Calculations on Nb at the Σ7 (321)[-111] STGB of bcc Mo (site of lowest segregation energy, one solute atom per 0.93 nm²) with DFT-r2SCAN yield a smallest Nb-Mo spacing around the Nb solute of 2.75 Å, a QTAIM charge of the Nb solute of 0.73 e and a Voronoi volume of the Nb solute of 18.7 Å³.